Calculated properties

1. monoclinic ZrO2 in P21/c, vacancy of O next to a vacancy of Zr, charge -3, spin 1/2, on the O site with 3 Zr at a mean 2.09 Å, about C1 symmetry, nucleus: Zr with 6 O at 2.04 to 2.26 Å, with the most spin: DD-PBE0 on HSE06 geometries (remark: hardly checked against measurements for such a metal; the orbital term is left out, and may be large; the isotropic part lacks core polarization) ⁹¹Zr dipolar hyperfine term T (A∥ = a_iso + 2T) -15.6 MHz